Calculated properties

gaseous Ir(dmae)2, name: bis(2-dimethylaminoethoxo)iridium; ωB97X-D3(BJ); Hirshfeld charge of the iridium atom: 0.09 e; Hirshfeld charge on each 2-dimethylaminoethoxo ligand: -0.04 e; Hirshfeld atomic spin population of iridium: 0.77; Hirshfeld spin population on each 2-dimethylaminoethoxo ligand: 0.12
gaseous Ir(MeCp)(C4H6), name: (butadiene)(methylcyclopentadienyl)iridium; ωB97X-D3(BJ); Hirshfeld charge of the iridium atom: 0.15 e; total Hirshfeld charge of the CH₃C₅H₄ fragment: 0.00 e; Hirshfeld charge on the butadiene ligand: -0.16 e